Ra₃(AsO₄)₂ [P3̄] by DFT-r2SCAN → volume 22.5 Å³/atom